Simulation summary

r2SCAN-L run on TiCr2 (space group #227), substitutional copper impurity at the chromium site (Cu_Cr), on 1 of 16 sublattice sites (remark: doubtful: it includes the strain energy of another functional's geometry) finished: substitution energy = 0.9 eV
PET-OMat-S (machine-learned potential) run on CaPt3PdB (space group #191) finished: bulk elastic modulus = 149 GPa
PET-MAD-S 1.6 (machine-learned potential) run on Pd6Cu6InSn2 (space group #12) finished: transverse wave speed cT in a polycrystalline solid = 1.685 km/s, Debye temperature from elastic constants = 231.2 K
MS-B86bl run on Y2ZrRh3(10-10) slab (space group #164), 4.1 Å slab finished: vacuum work function = 2.8 eV
rMS-RPBEl run on full-Heusler TiMn2Al, substitutional tin impurity at the aluminum site (Sn_Al), on 1 of 8 sublattice sites (remark: doubtful: it includes the strain energy of another functional's geometry) finished: substitution energy = 0.6 eV
PET-OMAD-S (machine-learned potential) run on NbWMo6 (space group #123), neutral molybdenum-on-niobium antisite defect (Mo_Nb), 32-atom cell, μi = μi(pure element) finished: ΔEf = 0.3 eV
DFT (LDA) run on Nb2Cr3Si (space group R-3m), neutral Cr-on-Nb antisite, 24-atom cell, from the pure elements (remark: doubtful: it includes the strain energy of another functional's geometry) finished: ΔEf = 1.7 eV
DFT (r2SCAN) run on AuGa2Se4 (space group #111), neutral missing gold atom (v_Au), 28-atom cell, μi = μi(pure element) finished: ΔEf = -0.4 eV
DFT (PBEsol) run on MoGaO4 (space group #109) finished: bulk elastic modulus = 219 GPa
MS-B86bl run on Pt5InBi (space group #123) finished: average DOS within approximately ±0.4 eV of the Fermi level = 0.398 states/eV per atom
hybrid DFT (HSE06) run on Zr2Al3, thin film exposing the (110) face, around 9 Å thick, {210} surface in the parent cubic setting, substitutional Zn on the outermost Al sites finished: theoretical electronic band gap = 0.0 eV
DFT (LDA) run on Hf5Fe4Cu(101) slab (space group #123), 9.1 Å slab (remark: doubtful: it includes the strain energy of another functional's geometry) finished: γ_surf = 3.0 J/m²
DFT (PBEsol) run on Ag3Te (space group P63/mmc), (0001) surface, 4.7 Å film finished: theoretical electronic band gap = 0.0 eV
DFT (r2SCAN) run on VCoGe (space group Pnma), (010) surface, 7.3 Å film finished: average nearest-neighbor distance = 2.266 Å, height difference between the highest and lowest nuclei in the film = 6.215 Å, minimum distance between any two atoms = 2.144 Å
DFT (PBEsol) run on Sc3BiN (space group #166) finished: average DOS within approximately ±0.4 eV of the Fermi level = 0.900 states/eV per atom
LAK run on UWC2 (space group #62), substitutional rhenium impurity at the tungsten site (Re_W), dopant: Re, 25% finished: average DOS within approximately ±0.4 eV of the Fermi level = 1.012 states/eV per atom